Computed values

When the etch step (*Ge)2(*GeH)GeF + HCl(g) → (*Ge)2GeClF + *GeH2 (HCl breaking the Ge-Ge dimer bond) on (2×1)-reconstructed Ge(100) surface with each dimer atom capped by a single H (1.28 nm² cell) is calculated with HSE06-D3(BJ)//r2SCAN+rVV10 (remark: not checked against measurements), the ΔE_ads prior to reaction (< 0 when bound) is -0.44 eV.

When the elementary step Ru(PF3)4* → Ru(PF3)3* + PF3* on RuAl(110) with mixed Al/Ru termination is calculated with rev-vdW-DF2 (remark: this method missed its lab check), the E_a from the adsorbed reactant is 0.46 eV.